DFT results

orthorhombic Sb2Se3 (Pnma), In on Sb's site, on the 4c site with 5 Se neighbours at a mean 2.84 Å | r2SCAN+rVV10 | nearest-neighbour In–Se distance, charge state 0 2.60 Å | displacement of In from the lattice site in charge state 0 0.42 Å
cristobalite-like GeSe2 (I-42d), In on Ge's site | DFT-HSE06 | nearest-neighbour In–Se distance, charge state +1 2.51 Å | displacement of In from the lattice site in charge state +1 0.19 Å | nearest-neighbour In–Se distance, charge state 0 2.55 Å | displacement of In from the lattice site in charge state 0 0.07 Å | nearest-neighbour In–Se distance, charge state -1 2.57 Å | displacement of In from the lattice site in charge state -1 0.02 Å
monoclinic arsenic triselenide (P21/c), In-on-As substitution, Wyckoff position 4e, coordinated by 3 Se at 2.42 Å on average | r2SCAN+rVV10 | nearest-neighbour In–Se distance, charge state 0 2.56 Å | displacement of In from the lattice site in charge state 0 0.39 Å | nearest-neighbour In–Se distance, charge state -1 2.64 Å | displacement of In from the lattice site in charge state -1 0.11 Å | nearest-neighbour In–Se distance, charge state -2 2.76 Å | displacement of In from the lattice site in charge state -2 0.48 Å